AuAl2 [Fm-3m], P trapped at a vacancy of Al, P next to 4 Au and 6 Al / RPBE on rescaled r2SCAN geometries (remark: not checked against measurements; the lowest interstitial has a host atom off its site, which may take a high barrier to reach; in the undisturbed crystal it would dissolve less, bind to vacancies more strongly and perhaps move faster) / ZPE-uncorrected E_bind(P_i–vacancy) with attraction taken as positive 1.97 eV / P–vacancy binding energy (relative to interstitial P, positive for attraction, with r2SCAN ZPE correction) 1.97 eV
CoAl [Pm-3m], P trapped at a vacancy of Co, P next to 8 Al and 6 Co / PBEsol on rescaled r2SCAN geometries (remark: not checked against measurements; run without spin, though r2SCAN would give the crystal moments; the small cell strains the interstitial, raising its energy) / ZPE-uncorrected E_bind(P_i–vacancy) with attraction taken as positive 4.21 eV / P–vacancy binding energy (relative to interstitial P, positive for attraction, with r2SCAN ZPE correction) 4.25 eV
W [Pm-3n], P bound to a monovacancy, most stable of the nonequivalent W vacancy sites, P neighboring 10 W / r2SCAN meta-GGA (remark: not checked against measurements) / ZPE-uncorrected E_bind(P_i–vacancy) with attraction taken as positive 6.71 eV / interstitial P–vacancy binding energy including zero-point energy (positive = attractive) 6.76 eV
CoSi2 [Fm-3m], V_Si–P complex, P coordination: 4 Co + 6 Si / RPBE on rescaled r2SCAN geometries (remark: not checked against measurements) / ZPE-uncorrected E_bind(P_i–vacancy) with attraction taken as positive 2.96 eV / P–vacancy binding energy (relative to interstitial P, positive for attraction, with r2SCAN ZPE correction) 2.96 eV